Ga3AlP4 (space group P-4m2); PBEsol; C33: 133.3 GPa; C44: 64.99 GPa; Voigt-Reuss-Hill Poisson ratio ν$_{VRH}$: 0.250; empirical-model Hv: 7.723 GPa; speed of sound (longitudinal, polycrystalline): 6.440 km/s; v$_{t}$ (polycrystal): 3.717 km/s